DFT results

| compound | case | method | remark | result |
|---|---|---|---|---|
| Ca interstitial in a-Al3O3N | charge 0, mean over cells' lowest sites | r2SCAN meta-GGA | not checked against measurements; a learned potential made the glass | heat of solution relative to bulk Ca 0.03 eV; incorporation energy relative to an isolated Ca atom -2.08 eV |
| amorphous In-Ga-Zn-O (In:Ga:Zn = 1:3:2) | O atom (of those within 4 Å) whose 1s level changes most at an O vacancy (charge +2) | r2SCAN ΔSCF | not checked against measurements; a learned potential made the glass; without the cell's charged background, about 0.2 eV higher per unit of positive charge; some sites include a lasting rearrangement of the glass | mean O 1s binding energy of 33 sites minus that of all O atoms in the defect-free film 0.34 eV; O 1s core-level binding energy shift relative to the O average in the defect-free film (minimum over 33 sites) -0.66 eV; XPS binding-energy shift of O 1s from the oxygen average in the defect-free film (highest value among 33 sites) 0.96 eV; O 1s core-level shift (CLS) from the mean O 1s binding energy of the defect-free film, averaged over the 5 sites with 1 In and 2 Ga nearest neighbours 0.46 eV |
| SnSSe/PtSe2 van der Waals bilayer midway between AbC AbC and AbC BcA stacking, upper SnSSe layer with Se facing PtSe2, S facing vacuum and Sn in between | sites lettered from the bottom, anions in capitals, strained to a common lattice | rev-vdW-DF2 | not checked against measurements; sensitive to the choice of valence shells | ΔE_stack vs. AbC AbC 22.38 meV per unit cell; spacing of the atomic planes bounding the van der Waals gap 3.025 Å |
| atomic Si adsorbed on Ru/Si-terminated CsCl-type RuSi(110) precovered with 6.2 P per nm² | 0.97 nm² cell | rev-vdW-DF2 | this method missed its lab check on clean surfaces | E_f (vs. SiH4(g), H2(g)) 0.22 eV; change in adsorption energy relative to the clean surface (positive = weaker binding) 0.31 eV |
| Si | Li–Pt defect pair (Li_i–Pt_Si), charge -1, spin 1, about Cs symmetry, nucleus: Si with 1 Pt at 2.33 Å, 3 Si at 2.34 to 2.35 Å and 1 Li at 2.63 Å, 2.33 Å from the atom with the most spin | r2SCAN on HSE06 geometries | the ground state is unsure; sensitive to the k-mesh | local spin population from Voronoi analysis 0.119 electrons |
| amorphous Si2N2O surface with 1.7 NH2/nm², 3.4 OH/nm² and 3.4 NH/nm² | etch step (*N)(*O)2Si(OH) + H2O(g) → (*O)2Si(OH)2 + *NH (H2O breaking the Si-N back bond, with a neighbouring group of the surface as the proton's relay), at the Si that starts bonded to O at 1.62, O at 1.63, O at 1.63 and N at 1.71 Å, whose 1.71 Å bond breaks, 1.18 nm² cell | HSE06-D3(BJ)//r2SCAN+rVV10 | r2SCAN+rVV10 missed its lab check on barriers; a higher saddle may lie on the way; a lower path may exist; its edge-sharing tetrahedra may be unusually reactive; one patch of a glass that a learned potential made; one site of one small amorphous model; the surface is metastable, as it has a lower form | E_act (adsorbed reactants → TS) 1.37 eV; E(TS) − E(separated reactants) 0.41 eV; backward barrier 0.74 eV |
| (001)-oriented polar orthorhombic HfO2 (space group Pca2_1) between short-circuited (110)-oriented molybdenum electrodes | 8 cation planes thick, bcc Mo strained to fit the film, abrupt single-domain model, polarization counted from cubic fluorite, with 1/2 O added and 1/2 H added for each outermost cation at its top interface, polarized toward the top interface | PBEsol on r2SCAN+rVV10 geometries | not checked against measurements; includes any change in the interface's reconstruction | uncorrected OH incorporation energy at the interface, relative to the stoichiometric interface and to O2 and H2 at 0 K -4.51 eV per OH added |
| reaction Sc(Me-amd)Cp2* → Sc(CH3NC(CH3)NCH2)Cp2* + H* on Al/Sc-terminated Al3Sc(111) precovered with 2.0 (Cp) per nm² | 2.03 nm² cell, Me-amd: N,N'-dimethylacetamidinate | rev-vdW-DF2 | this method missed its lab check on clean surfaces' barriers | activation barrier relative to the adsorbed reactant 1.14 eV; transition-state destabilisation relative to the clean surface, both energies referenced to the gas (positive = less stable) 0.10 eV |